DFT results

## Ba₂SnBiO₆ (#225)
r²SCAN results
calculated band gap: 0.0 eV

## LaCuSi₃ (#107)
HSE12s results
calculated band gap: 0.0 eV